DFT results

MACE-MPA-0 (machine-learned potential) gives Zr2MoSi2 [C2/m, No. 12] a softest optical mode frequency at q = 0 (negative if unstable) of 100.4 1/cm.
r2SCAN predicts that KAg2AsO4 [I222, No. 23] has a softest optical mode frequency at q = 0 (negative if unstable) of 57.25 1/cm.
PET-MAD-S 1.6 (machine-learned potential) predicts that Ga2Sb4N3P3 [P3m1, No. 156] has a softest optical mode frequency at q = 0 (negative if unstable) of 15.89 1/cm.
r2SCAN gives BaAu5 [P6/mmm, No. 191] a softest optical mode frequency at q = 0 (negative if unstable) of 26.87 1/cm.
EAM (force field) predicts that Pd8CuAg [P4/m, No. 83] has a softest optical mode frequency at q = 0 (negative if unstable) of 98.41 1/cm.
MACE-MPA-0 (machine-learned potential) predicts that CrPt7 [I4/mmm, No. 139] has a softest optical mode frequency at q = 0 (negative if unstable) of 75.73 1/cm.
PET-OMat-S (machine-learned potential) predicts that Ir2CoRuSi2 [P3m1, No. 156] has a softest optical mode frequency at q = 0 (negative if unstable) of 65.42 1/cm.
PET-OMat-S (machine-learned potential) gives Sc5PdAl4 [P4/mmm, No. 123] a softest optical mode frequency at q = 0 (negative if unstable) of 71.94 1/cm.
PET-OMat-S (machine-learned potential) predicts that PdHg2Zn2 [R-3m, No. 166] has a softest optical mode frequency at q = 0 (negative if unstable) of 57.72 1/cm.
PBEsol gives Al2CuAgO4 [P-6m2, No. 187] a softest optical mode frequency at q = 0 (negative if unstable) of 62.55 1/cm, a direction-averaged optical dielectric constant of 5.831, a n∞ (orientational average) of 2.415 and a refractive index difference ne − no of -0.245.
MACE-MPA-0 (machine-learned potential) predicts that Fe4TiSi3 [P4/mmm, No. 123] has a softest optical mode frequency at q = 0 (negative if unstable) of 171.9 1/cm.
MACE-MPA-0 (machine-learned potential) gives CoInAl4 [Pm, No. 6] a softest optical mode frequency at q = 0 (negative if unstable) of 66.32 1/cm.
r²SCAN+D3(BJ) predicts that C16H15 [P-1, No. 2] (at 1.5 GPa) has a softest optical mode frequency at q = 0 (negative if unstable) of 57.42 1/cm.
PBEsol predicts that AuAlGeSe4 [I-4, No. 82] has a softest optical mode frequency at q = 0 (negative if unstable) of 36.85 1/cm.
PET-OMAD-S (machine-learned potential) predicts that LiNbS3 [Amm2, No. 38] has a softest optical mode frequency at q = 0 (negative if unstable) of -129.4 1/cm.
PET-OMat-S (machine-learned potential) gives Co7Pd2 [P-31m, No. 162] a softest optical mode frequency at q = 0 (negative if unstable) of 96.80 1/cm.